First-principles data

With HSE06 on r2SCAN geometries, we obtain for an O atom (bonded to 2 In and 1 Zn; 3.76 Å from the defect) at an O vacancy holding two H (charge 0; as two H on metals; the missing O was bonded to 2 In, 1 Ga and 1 Zn; nearest metals In at 2.0 Å, Ga at 2.3 Å, In at 2.5 Å, Zn at 2.5 Å and Zn at 3.4 Å) in amorphous InGaZnO4 with a low mass density of 4.75 g cm⁻³ (remark: such values missed their lab check; a learned potential made the glass) a quadrupole coupling C_Q of ¹⁷O of 5.18 MHz.

Calculations on TaCl5 adsorbed on dehydrated a-SiO2 with strained, exposed Si sites and a free OH density of 1.4 nm⁻² (adsorbed as the whole molecule, 0.69 per square nanometre) with r2SCAN+rVV10 (remark: one small patch, and a learned potential made the glass; the surface is metastable, as it has a lower form; at best metastable, as a reacted form is lower in r2SCAN+rVV10; a bond of the surface opens) yield a shortest bond from adsorbate Ta to surface O of 1.98 Å, a shortest hydrogen bond (O-H···Cl, from the surface's H to the acceptor) of 2.11 Å and a largest change in Ta-Cl bond length on adsorption of 0.135 Å.